Compound	Symmetry	Functional	Remark	Energy of mixing from Ga2Al2P3As and Ga2In2P3As in the Cmm2 structure [meV/atom]
Ga2AlInP3As	#8	WC	doubtful: it includes the strain energy of another functional's geometry	4.790